First-principles data

## AlIn<sub>2</sub>ClF<sub>4</sub> (P2, monoclinic)
r²SCAN+rVV10 results
ΔE<sub>f</sub>: -2.6 eV per atom